First-principles data

AM05 predicts that a two-dimensional crystal of PtPdSe2S2 (-0.8% equibiaxial in-plane strain) has a strain energy of 1.371 meV per atom and a mean in-plane stress (σ_xx + σ_yy)/2 (negative in compression) of -1.029 N/m.

PET-OMAD-S (machine-learned potential) gives rhombohedral KNbO3 [R3m] (+1.6% biaxial strain in the (0001) plane) a strain energy of 5.412 meV per atom and an average in-plane stress (σ_xx + σ_yy)/2 (tensile > 0) of 4.053 GPa.

PET-OMat-S (machine-learned potential) gives Ga4N3P [P3m1] (-3% biaxial strain in the (10-10) plane) a strain energy of 20.91 meV per atom and an average in-plane stress (σ_xx + σ_yy)/2 (tensile > 0) of -8.461 GPa.

SevenNet-l3i5 (machine-learned potential) predicts that cassiterite (SnO2) (-1.2% isotropic strain within the (110) plane) has a strain energy of 5.302 meV per atom and an average in-plane stress (σ_xx + σ_yy)/2 (tensile > 0) of -5.765 GPa.

r²SCAN predicts that HfTiCSi [R3m] (+4.5% biaxial strain in the (0001) plane, other dimensions held) (remark: doubtful) has a strain energy of 58.69 meV per atom.

GGA-PBE predicts that a two-dimensional crystal of MoS2 (-2.4% equibiaxial in-plane strain) has a strain energy of 18.42 meV per atom and a mean in-plane stress (σ_xx + σ_yy)/2 (negative in compression) of -4.381 N/m.

GGA-PBE gives Al2NP [No. 156] (-0.75% isotropic strain within the (10-10) plane) a strain energy of 1.273 meV per atom and an average in-plane stress (σ_xx + σ_yy)/2 (tensile > 0) of -1.792 GPa.

SevenNet-0 (machine-learned potential) predicts that In3Sb2As [No. 156] (+0.75% shear deformation between [0001] and [11-20]) has a strain energy of 0.073 meV per atom and a shearing stress of 0.091 GPa.

GGA-PBE predicts that PbZrO3 [No. 38] (+3% isotropic strain within the (100) plane) has a strain energy of 15.47 meV per atom and an average in-plane stress (σ_xx + σ_yy)/2 (tensile > 0) of 4.878 GPa.

MACE-MPA-0 (machine-learned potential) predicts that InAlPAs [No. 25] (+1.5% isotropic strain within the (001) plane) has a strain energy of 2.782 meV per atom and an average in-plane stress (σ_xx + σ_yy)/2 (tensile > 0) of 1.208 GPa.

PBE+D3(BJ) predicts that InGaSeTe [Cm] (+1.5% biaxial strain in the (100) plane) has a strain energy of 2.631 meV per atom and an average in-plane stress (σ_xx + σ_yy)/2 (tensile > 0) of 1.026 GPa.

r²SCAN predicts that Li4TiCO6 [C2] (-3% biaxial strain in the (001) plane) has a strain energy of 7.716 meV per atom and an average in-plane stress (σ_xx + σ_yy)/2 (tensile > 0) of -4.198 GPa.

GGA-PBEsol gives ordered Sn0.25Si0.25Ge0.5 [No. 122] (-3% biaxial strain parallel to (001), zero out-of-plane strain) a strain energy of 23.51 meV per atom and an average in-plane stress (σ_xx + σ_yy)/2 (tensile > 0) of -5.338 GPa.

PET-OMat-S (machine-learned potential) predicts that GeSi2N4 [P21/m] (-1% biaxial strain in the (001) plane) has a strain energy of 2.864 meV per atom and an average in-plane stress (σ_xx + σ_yy)/2 (tensile > 0) of -4.121 GPa.

GGA-PBE gives InGaAl2N4 [No. 6] (+3% shear deformation between [001] and [010]) a strain energy of 3.102 meV per atom and a shearing stress of 2.725 GPa.

GGA-PBEsol predicts that InGaZnO4 [No. 160] (+2% biaxial strain parallel to (0001), zero out-of-plane strain) has a strain energy of 10.13 meV per atom and an average in-plane stress (σ_xx + σ_yy)/2 (tensile > 0) of 6.982 GPa.

PET-MAD-S 1.6+D3(BJ) (machine-learned potential) gives SnPtS4 [No. 12] (+1.5% isotropic strain within the (001) plane) a strain energy of 3.105 meV per atom and an average in-plane stress (σ_xx + σ_yy)/2 (tensile > 0) of 1.553 GPa.

PET-OMAD-S (machine-learned potential) predicts that Li2PtF6 [No. 136] (+2% isotropic strain within the (001) plane) has a strain energy of 2.575 meV per atom and an average in-plane stress (σ_xx + σ_yy)/2 (tensile > 0) of 1.805 GPa.

DFT-LDA predicts that In4PAsSb2 [No. 82] (-0.75% isotropic strain within the (001) plane) has a strain energy of 0.757 meV per atom and an average in-plane stress (σ_xx + σ_yy)/2 (tensile > 0) of -0.525 GPa.

PET-OMat-S (machine-learned potential) predicts that Hf2TiN3 [No. 139] (+4.5% shear deformation between [110] and [001]) has a strain energy of 8.091 meV per atom and a shearing stress of 5.220 GPa.

GGA-PBEsol gives a two-dimensional crystal of GeBi2Te4 (-0.5% equibiaxial in-plane strain) a strain energy of 0.518 meV per atom and a mean in-plane stress (σ_xx + σ_yy)/2 (negative in compression) of -0.555 N/m.

RPBE+D3 gives GaSb-I (-1% isotropic strain within the (001) plane) a strain energy of 1.477 meV per atom and an average in-plane stress (σ_xx + σ_yy)/2 (tensile > 0) of -0.807 GPa.

CHGNet 0.3.0 (machine-learned potential) gives Ca3Hg2 [P4/mbm] (+0.75% biaxial strain in the (110) plane) a strain energy of 0.394 meV per atom and an average in-plane stress (σ_xx + σ_yy)/2 (tensile > 0) of 0.274 GPa.

MACE-MPA-0+D3(BJ) (machine-learned potential) predicts that Ga6AsN5 [No. 157] (+2.4% biaxial strain parallel to (0001), zero out-of-plane strain) has a strain energy of 12.92 meV per atom and an average in-plane stress (σ_xx + σ_yy)/2 (tensile > 0) of 6.198 GPa.